First-principles data

[LAK on r2SCAN geometries] gallium zinc oxide (amorphous, 2 Ga per 1 Zn), O vacancy (charge +1; the missing O was bonded to 3 Ga; nearest metals Ga at 1.5 Å, Ga at 2.2 Å, Ga at 2.6 Å, Zn at 3.3 Å and Ga at 3.3 Å) (remark: not checked against measurements; a learned potential made the glass; this form is never the stable one in HSE06): standard deviation of the full EPR spectrum due to In, Ga and H hyperfine splittings = 70.8 mT, overall ESR hyperfine broadening from In, Ga and H nuclei (standard deviation σ, single dominant nucleus excluded) = 33.7 mT, PR_spin (fraction of cell, ≈170 atoms) = 0.047
[RPBE on r2SCAN+rVV10 geometries] one Ca atom on a free-standing pristine HfSe₂ monolayer with the octahedral 1T structure (remark: the same calculation in r2SCAN+rVV10 missed its lab check; may not be converged): binding energy at the global-minimum site with respect to the free atom, positive if bound = 2.76 eV, energy at the top of the pass-through barrier, relative to the atom far from the sheet = 1.18 eV
[binary-encounter-Bethe (BEB) theory on Hartree-Fock orbitals with an ωB97M-V threshold] gaseous ZnMe(dmp), name: (3-dimethylaminopropyl)(methyl)zinc (remark: not checked against measurements): 10 eV total electron ionisation (EI) cross-section = 0.392 Å², 12 eV total electron ionisation (EI) cross-section = 1.05 Å², 15 eV total electron ionisation (EI) cross-section = 2.85 Å², 20 eV total electron ionisation (EI) cross-section = 7.15 Å², 30 eV total electron ionisation (EI) cross-section = 13.8 Å², 50 eV total electron ionisation (EI) cross-section = 19.6 Å²
[scalar-relativistic r2SCAN] isolated system of one neutral gallium atom and one neutral ruthenium atom, most stable electronic state found, E = 0 for the dissociated atoms (remark: not checked against measurements): energy relative to the separated atoms at R = 0.3 Å = 8594.3 eV, energy relative to the separated atoms at R = 0.35 Å = 5767.0 eV, energy relative to the separated atoms at R = 0.4 Å = 3993.6 eV, energy relative to the separated atoms at R = 0.45 Å = 2874.4 eV, energy relative to the separated atoms at R = 0.5 Å = 2097.8 eV, energy relative to the separated atoms at R = 0.6 Å = 1094.6 eV
[r2SCAN-D4//ωB97X-D3(BJ)] gas-phase dissociation FeCp(SiH3)(CO) → FeCp(CO) + SiH3 (remark: not checked against measurements): bond dissociation energy at 0 K = 2.11 eV
[RPBE on rescaled r2SCAN geometries] WC in P-6m2, free-standing 0.73 nm thick (11-20) film, 5 atomic layers, 300 K, current along [0001] (remark: not checked against measurements; functionals differ widely on its moments): width-normalized ballistic conductance = 5.30 G₀/nm, Sharvin conductance per unit area = 0.560 ×10¹⁵ S/m², ballistic conductance per area normalized to the bulk value = 2.45, CRTA conductivity divided by the bulk value at identical τ = 1.86
[PBEsol ΔSCF on r2SCAN+rVV10 geometries] uncovered, distorted (100) face of TaN in its cubic phase (remark: its lab check passed, but had no case like this; the thin slab distorts; the surface is metastable, as it has a lower form; its calibration, in a metal, may not carry over): Ta 4f7/2 XPS peak position in the bulk (interior line, binding energy from the Fermi level, calibrated to one measured peak) = 23.89 eV
[PBE0-D3(BJ)/SMD//B3LYP-D4 with 12 explicit outer waters] aqueous complexation reaction [La(H₂O)₉]³⁺ + C₂H₄NO₂⁻ = [La(C₂H₄NO₂)(H₂O)₈]²⁺ + H₂O, ligand, in any protonation state: glycinate (remark: the same calculation in ωB97M-V/SMD missed its lab check; the method's mean absolute error on like measurements is 2.2 log units): common logarithm of the equilibrium binding constant at 25 °C = 3.0
[HSE06 ΔSCF] Al₂O₃/Al₀.₂₅Ga₀.₇₅N(0001) interface, Al atom (bonded to 2 O at 1.80 to 1.87 Å and 2 N at 1.88 to 1.90 Å; 1.9 Å from the defect's centre; 0.8 Å into the Al0.25Ga0.75N from the interface at the Ga face (0001) of Al0.25Ga0.75N) at an N vacancy (charge +1; 1.5 Å into the Al0.25Ga0.75N from the interface at the Ga face (0001) of Al0.25Ga0.75N) in a stack (remark: atoms' shifts narrowly missed their lab check; one small model of the interface; the glass has partly ordered; includes a wider rearrangement of the stack; atoms move off their sites; the frozen core made Al's shifts 12% off in test molecules): defect-induced shift in the Al 2p binding energy of the same atom = 0.62 eV
[HSE06-D3(BJ)//r2SCAN+rVV10] β-Si₃N₄(0001) with 6.0 OH/nm² and 6.0 NH/nm², reaction O-H* + HfCl4 → O-HfCl3* + HCl at a full inhibitor layer of (dimethylamino)trimethylsilane (bound by SiMe3(NMe2) + H* → SiC3H9* + C2H7N; 2.0 per nm²), less one molecule per cell,, 1.50 nm² supercell (remark: not checked against measurements; from a constrained structure, not a true saddle; the slab has a lower form): ΔE‡ relative to the separated reactants = -0.46 eV, barrier height measured from the adsorbed state = 1.54 eV, ΔE_TS = E_TS(with inhibitor) − E_TS(without inhibitor), best site on each surface = -0.48 eV
[r2SCAN+rVV10] Y/Ta co-doped tetragonal Hf₀.₅Zr₀.₅O₂ (P42/nmc) with 6.25% Y and 6.25% Ta on the cation sites, polar-phase (001) in-plane lattice, ε_∥ = -2%, this phase in its lowest-energy epitaxial orientation, single quasirandom Hf₁₄Zr₁₄Y₂Ta₂O₆₄ supercell (remark: not checked against measurements): min(a_pc, b_pc, c_pc) = 4.949 angstrom, length of the middle pseudocubic axis = 5.150 angstrom, longest edge of the pseudocubic cell = 5.209 angstrom
[HSE06 on r2SCAN geometries] amorphous In-Ga-Zn-O (In:Ga:Zn = 2:3:1), O atom (bonded to 2 In and 2 Zn; 3.50 Å from the defect) at an O vacancy holding one H (charge -1; as H on metal; the missing O was bonded to 2 In, 1 Ga and 1 Zn; nearest metals In at 1.5 Å, In at 1.8 Å, In at 2.6 Å, In at 2.8 Å and Ga at 3.4 Å) (remark: such values missed their lab check; a learned potential made the glass; metals trap two of the electrons, and in HSE06 such forms are almost never as stable as charge +1; the sign means little, as η is near 1): nuclear quadrupole coupling constant C_Q of ¹⁷O = 1.47 MHz
[RPBE] NiCaN in P4₂/mmc (remark: not checked against measurements): specific Sharvin conductance, (001) plane = 0.0629 ×10¹⁵ S/m², specific Sharvin conductance, (100) plane = 0.588 ×10¹⁵ S/m², specific Sharvin conductance, (110) plane = 0.713 ×10¹⁵ S/m², specific Sharvin conductance, (101) plane = 0.528 ×10¹⁵ S/m², specific Sharvin conductance, (111) plane = 0.673 ×10¹⁵ S/m², average Sharvin conductance per unit area over all plane orientations = 0.520 ×10¹⁵ S/m²
[B2GP-PLYP-D3(BJ)//ωB97X-D3(BJ)] gas-phase electron-impact dissociative ionization SnOF₂ + e⁻ → O⁺ + SnF₂ + 2e⁻ (remark: not checked against measurements): thermochemical onset at 0 K = 15.53 eV
[r2SCAN+rVV10] Hf₀.₇₅Zr₀.₂₅O₂ in the polar orthorhombic phase (space group Pca2_1, No. 29) with uncompensated V_O on 4.69% of O sites, stress-free, Hf₂₄Zr₈O₆₁ SQS supercell, one configuration: mean Hf charge state from Bader partitioning, positive for electron loss = 2.68 e, mean Zr charge state from Bader partitioning, positive for electron loss = 2.37 e, mean O charge state from Bader partitioning, positive for electron loss = -1.37 e
[ωB97M-V/SMD//B3LYP-D4] first intermediate in the aqueous cleavage of the Si-O bond of SiH-O at a corner of the cage Si4O6, whose other corners bear H (a cluster model of hydrogen silsesquioxane) by water (helped by H3PO4), 3 further explicit waters, etchant at 1 mol/L, associative path; at this point: adduct: Si-O WBO (bond to leaving group) = 0.63, intrinsic atomic orbital partial charge on the central silicon atom = 1.60 e, net atomic charge of the leaving O from IAO population analysis = -1.00 e
[RPBE] interstitial C at the Σ3 (112)[1-10] symmetric tilt grain boundary in CsCl-type RuAl, one solute atom per 0.87 nm² (remark: not checked against measurements): ΔW_sep per solute atom (Rice-Wang), solute at the most stable site of either fracture surface, negative for embrittlement = -0.37 eV
[DFT-r2SCAN] Ge dangling bond with three Ge back-bonds in the near-interface region of Ge(001) covered by GeO₂, 0.9 Å into the Ge from interface 1, total charge 0, reaction: Ge-H + H2O → Ge-OH + H2 (remark: one path at one site in one model; not checked against measurements): initial-state energy relative to the isolated neutral passivated site and gas-phase H₂O = -0.17 eV, E_TS − [E(neutral passivated site) + E(H₂O, gas)] = 1.59 eV
[HISS] nitrogen incorporated in place of oxygen in an amorphous oxide of In, Ga and Zn in the atomic ratio 3:1:1, on O site, pre-defect bond distances 2.07 Å to Zn and 2.12/2.16/2.22 Å to In (remark: a learned potential made the glass; not checked against measurements, and a related check on crystals missed; a single hole may be bound too weakly; one site in one model): trap depth E_c − E_t (1+/0) = 1.05 eV, trap depth E_c − E_t (0/1−) = 1.52 eV, trap level E_t − E_v (1+/0) = 2.18 eV, trap level E_t − E_v (0/1−) = 1.71 eV
[PBEsol ΔSCF on r2SCAN+rVV10 geometries] amorphous SiO₂ after drying, with 1.4 free OH/nm² and exposed, strained Si centers, O atom (in C2H5O; bonded to C, and to Si of the surface) of reacted Si(OEt)4 (split into C6H15O3Si (on O) and C2H5O (on Si)), at a coverage of 0.69/nm² (remark: not checked against measurements; one small patch, and a learned potential made the glass; the surface is metastable, as it has a lower form; other products may be lower): shift in oxygen 1s binding energy from that of oxygen bonded to carbon and silicon in tetraethoxysilane vapour = 0.23 eV
[DFT-PBEsol] B2 AlNi, magnesium-on-aluminum substitution (Mg_{Al}) (remark: not checked against measurements): relaxation volume = 3.2 Å^3, formation energy sensitivity to equibiaxial tensile strain in the (001) plane, ∂E_form/∂ε = -24 meV/%, formation energy change per unit tensile strain under [100] uniaxial stress = -7 meV/%
[r2SCAN+rVV10] missing O atom near the interface of amorphous SiO₂ with amorphous InGaZnO₄, 0.3 Å into the amorphous SiO2 from interface 1, total charge 0, reaction: the O vacancy + H2 → 2 H on its cations (remark: one path at one site in one model; may include a change elsewhere in the stack; not checked against measurements): E_IS relative to neutral site + H₂(g) = 0.25 eV, apparent reaction barrier measured from the isolated neutral site and gaseous H₂ = 1.58 eV, final-state energy on the reaction path, measured from the unreacted neutral site and isolated H₂ = -0.63 eV
[r2SCAN+rVV10] rock salt Al0.75Sc0.25N with Ca on 2.08% of the cation sites and Zr on 2.08% of the cation sites, stress-free, one quasi-random Al34Sc12ZrCaN48 cell: effective coordination number (ECN) of Zr = 5.9, average length of bonds to Zr = 2.146 angstrom, effective coordination number (ECN) of N = 5.8, average length of bonds to N = 2.090 angstrom
[HSE06 on r2SCAN geometries] In₂O₃ in the amorphous state, O atom (bonded to 3 In at 2.12 to 2.13 Å), quenched sample no. 4, free of defects (remark: such values missed their lab check; a learned potential made the glass): nuclear quadrupole coupling constant C_Q of ¹⁷O = 2.70 MHz